Calculated properties

We ran r²SCAN on Cs3IrO4 in I4/mmm and found that its formation energy is -1.37 eV/atom.
We ran r2SCAN+rVV10 on the (001) surface of GaAsSe in Pnma and found that its surface energy is 0.16 J/m2.